## gallium nitride (GaN), phosphorus dopant on a gallium site, q = +2
DFT (r2SCAN) results
displacement of P from the lattice site: 0.00 Å

## cubic boron arsenide [F-43m], phosphorus dopant on an arsenic site, neutral charge state
DFT (r2SCAN) results
displacement of P from the lattice site: 0.00 Å